formula & symmetry & system & theory & remark & result \\
\hline
tetragonal Ta$_3$Pd$_2$ & I4/mmm & (001) in-plane biaxial strain of -2% & r²SCAN+SOC & doubtful & energy relative to the unstrained cell 11.04 meV/atom \\
Si3C & Imm2 & -4.5% biaxial strain in the (001) plane, other dimensions held & CHGNet 0.3.0 (machine-learned potential) & - & energy relative to the unstrained cell 46.29 meV/atom; mean in-plane stress, positive in tension -13.27 GPa \\
rhombohedral BeZnS$_2$ & R3m & +1.6% biaxial strain parallel to (0001), zero out-of-plane strain & r²SCAN & - & energy relative to the unstrained cell 5.194 meV/atom; mean in-plane stress, positive in tension 3.128 GPa \\
rhombohedral ZnAlAsS & R3m & (0001) in-plane biaxial strain of -1.2% & GGA-PBEsol & - & energy relative to the unstrained cell 3.319 meV/atom; mean in-plane stress, positive in tension -1.908 GPa \\
trigonal Hg$_2$Zn$_4$S$_3$Se$_3$ & P3m1 & uniaxial strain ∥ [0001]: -1% & PET-OMAD-S (machine-learned potential) & - & energy relative to the unstrained cell 0.642 meV/atom; uniaxial stress, positive in tension -0.908 GPa \\
tetragonal ordered Mg$_{0.5}$Zn$_{0.5}$Te & P-4m2 & +1.5% biaxial strain parallel to (100), zero out-of-plane strain & r²SCAN & - & energy relative to the unstrained cell 4.235 meV/atom; mean in-plane stress, positive in tension 1.457 GPa \\
MgBeGe2P4 & I-4 & -2% biaxial strain in the (110) plane & PET-OMAD-S (machine-learned potential) & - & energy relative to the unstrained cell 7.212 meV/atom; mean in-plane stress, positive in tension -2.979 GPa \\
monoclinic ordered Mo$_{0.25}$W$_{0.75}$O$_3$ & Pm & (001) in-plane biaxial strain of +0.8% & PET-MAD-S 1.6 (machine-learned potential) & - & energy relative to the unstrained cell 1.365 meV/atom; mean in-plane stress, positive in tension 1.980 GPa \\
tetragonal InAl$_2$N$_3$ & I-4m2 & (001) in-plane biaxial strain of +0.5% & r²SCAN & - & energy relative to the unstrained cell 0.368 meV/atom; mean in-plane stress, positive in tension 1.127 GPa \\
tetragonal tungstic oxide & P4/ncc & uniaxial strain ∥ [110]: -1.5% & PET-OMAD-S (machine-learned potential) & - & energy relative to the unstrained cell 2.247 meV/atom; uniaxial stress, positive in tension -3.610 GPa \\
hexagonal CsY$_2$TlSe$_4$ & P-6m2 & uniaxial strain ∥ [0001]: -1% & r²SCAN & - & energy relative to the unstrained cell 0.614 meV/atom; uniaxial stress, positive in tension -0.635 GPa \\
trigonal TiMoGeC$_3$ & P3m1 & +1.6% biaxial strain parallel to (0001), zero out-of-plane strain & PET-MAD-S 1.6 (machine-learned potential) & - & energy relative to the unstrained cell 7.488 meV/atom; mean in-plane stress, positive in tension 5.615 GPa \\
orthorhombic Ca$_3$SeC$_3$ & Cmmm & uniaxial strain ∥ [010]: +1.5% & vdW-DF-C09 & - & energy relative to the unstrained cell 2.343 meV/atom; uniaxial stress, positive in tension 2.442 GPa \\
Ruddlesden-Popper dibarium stannate & - & +4.5% shear, axes [001] and [100] & GGA-PBEsol & - & energy relative to the unstrained cell 4.374 meV/atom; shear stress 1.923 GPa \\
TaVIr2O8 & Immm & +0.5% biaxial strain in the (001) plane & PET-OMat-S (machine-learned potential) & - & energy relative to the unstrained cell 0.961 meV/atom; mean in-plane stress, positive in tension 2.712 GPa \\
Y2ScInN4 & Cmmm & -3% uniaxial strain along [010] & GGA-PBEsol & - & energy relative to the unstrained cell 9.974 meV/atom; uniaxial stress, positive in tension -8.236 GPa \\
trigonal SnPtS$_2$Se$_2$ & P-3m1 & +2% biaxial strain parallel to (0001), zero out-of-plane strain & r²SCAN+rVV10 & - & energy relative to the unstrained cell 9.873 meV/atom; mean in-plane stress, positive in tension 3.457 GPa \\
orthorhombic SnO$_2$ (stannic oxide) & Pbca & (001) in-plane biaxial strain of +1% & r²SCAN & - & energy relative to the unstrained cell 2.360 meV/atom; mean in-plane stress, positive in tension 3.067 GPa \\
MgCd2WO6 & R3 & +1.5% shear strain between [0001] and [11-20] & GGA-PBEsol & - & energy relative to the unstrained cell 0.532 meV/atom; shear stress 0.983 GPa \\
orthorhombic Mg$_2$C$_3$ (dimagnesium tricarbide) & Pnnm & (001) in-plane biaxial strain of -2.4% & PET-OMat-S (machine-learned potential) & - & energy relative to the unstrained cell 8.503 meV/atom; mean in-plane stress, positive in tension -4.421 GPa \\
zinc-blende MgSe & F-43m & +1% biaxial strain in the (110) plane & r²SCAN & - & energy relative to the unstrained cell 1.361 meV/atom; mean in-plane stress, positive in tension 0.853 GPa \\
hexagonal ordered Sn$_{0.25}$Si$_{0.75}$ & P-6m2 & uniaxial strain ∥ [0001]: +1% & PET-OMat-S (machine-learned potential) & - & energy relative to the unstrained cell 0.957 meV/atom; uniaxial stress, positive in tension 1.318 GPa \\
HfPtS4 & P-3m1 & +2% biaxial strain in the (0001) plane & r²SCAN+D3(BJ) & - & energy relative to the unstrained cell 10.17 meV/atom; mean in-plane stress, positive in tension 3.873 GPa \\
Bi2Te2O7 & C2/m & +2% uniaxial strain along [100], other dimensions held & PET-MAD-S 1.6+D3(BJ) (machine-learned potential) & - & energy relative to the unstrained cell 3.044 meV/atom; uniaxial stress, positive in tension 2.943 GPa \\
rhombohedral ordered Cd$_{0.6}$Zn$_{0.4}$Te & R3m & uniaxial strain ∥ [11-20]: -1.5% & Stillinger-Weber (force field) & - & energy relative to the unstrained cell 1.364 meV/atom; uniaxial stress, positive in tension -0.911 GPa \\
tetragonal RbCsMgBrCl$_3$ & I4mm & (001) in-plane biaxial strain of +2% & LAK & - & energy relative to the unstrained cell 3.386 meV/atom; mean in-plane stress, positive in tension 0.908 GPa \\
hexagonal tungsten silicide & - & uniaxial strain ∥ [1-100]: +0.5% & GGA-PBEsol & - & energy relative to the unstrained cell 0.407 meV/atom; uniaxial stress, positive in tension 1.948 GPa \\
rhombohedral perovskite potassium niobium oxide & - & (11-20) in-plane biaxial strain of -2% & PET-OMat-S (machine-learned potential) & - & energy relative to the unstrained cell 7.201 meV/atom; mean in-plane stress, positive in tension -4.123 GPa \\
trigonal LiI (lithium iodide) & P-3m1 & uniaxial strain ∥ [1-100]: +1% & rev-vdW-DF2 & - & energy relative to the unstrained cell 0.126 meV/atom; uniaxial stress, positive in tension 0.127 GPa \\
rhombohedral RbBrF$_2$ & R-3m & (0001) in-plane biaxial strain of -1.5% & r²SCAN & - & energy relative to the unstrained cell 0.681 meV/atom; mean in-plane stress, positive in tension -0.270 GPa \\
CuF3 & P6322 & -3% biaxial strain in the (10-10) plane, other dimensions held & r²SCAN & - & energy relative to the unstrained cell 13.89 meV/atom; mean in-plane stress, positive in tension -7.477 GPa \\
zinc-blende ZnS & F-43m & -2% biaxial strain in the (111) plane & Stillinger-Weber (force field) & - & energy relative to the unstrained cell 6.505 meV/atom; mean in-plane stress, positive in tension -3.057 GPa \\